MgAl3GeN5 (P-421m)
functional: DFT-r2SCAN
formation energy: -1.23 eV per atom

Ba₃Cu₂O₅ (Immm)
functional: DFT-r2SCAN
net magnetic moment: 0.00 μB per atom

vanadium dioxyfluoride (P1)
functional: DFT-r2SCAN
bulk modulus: 31 GPa

Co₂Al₉ (P2₁/c)
functional: DFT-r2SCAN
shear modulus: 83 GPa
Young's modulus: 201 GPa

CuInZrTe₄ (P2/m)
functional: r2SCAN+rVV10
net magnetic moment: 0.00 μB per atom

BaCoPd₄ (P6̄m2), (202̄1) face
functional: DFT-PBEsol
surface energy: 1.32 J/m²

La₁₅Ni₈O₃₂ (Cm)
functional: DFT-r2SCAN
shear modulus: 71 GPa
Young's modulus: 183 GPa

BiIrO₃ (C2/c)
functional: r2SCAN+rVV10
density: 10.92 g/cm³
energy above competing phases: 119 meV/atom
cohesive energy: 4.75 eV/atom
states at Fermi level: 0.31 per eV per atom

MgBeTe₂ (I4̄2d)
functional: DFT-HSE06
formation energy: -0.73 eV per atom

Fe₆CoRhPt (P3̄m1), (101̄0) face
functional: DFT-r2SCAN
surface energy: 2.47 J/m²

LaYMgO₄ (Cmcm)
functional: DFT-r2SCAN
volume: 12.9 Å³ per atom

NaMoSi2O6 (P-1)
functional: DFT-r2SCAN
shear modulus: 71 GPa
Young's modulus: 180 GPa

SrMo₂O₆ (Fm3̄m)
functional: DFT-r2SCAN
calculated band gap: 0.00 eV

Ti₃TaFe₄Sb₄ (P4̄3m)
functional: DFT-r2SCAN
net magnetic moment: 0.25 μB per atom

W₄MnSi₂ (Ima2)
functional: DFT-r2SCAN
volume: 14.2 Å³ per atom

CrTa₃N₆ (Ia3̄)
functional: DFT-r2SCAN
formation energy: -1.17 eV per atom